Calculated properties

| formula | case | theory | remark | Bader charge before modification (mean), lifted surface Sr bonded to 4 added Cl [e] | mean net Bader charge after modification, lifted surface Sr atoms bonded to 4 added Cl atoms [e] | mean intact Sr–O back-bond length prior to modification for a raised surface Sr atom that binds 4 added Cl [Å] | mean d(Sr–O) of intact back bonds after modification (lifted surface Sr bearing 4 added Cl) [Å] |
|---|---|---|---|---|---|---|---|
| a rearranged form of hydroxylated tetragonal SrTiO3(001), SrO-ended, with OH that bridge two Sr and lattice OH, after replacing 6.6 OH per nm² by Cl | 1.21 nm² cell | r²SCAN+rVV10 | a rebuilt layer, which a real surface needn't reach | 1.63 | 1.64 | 2.569 | 2.539 |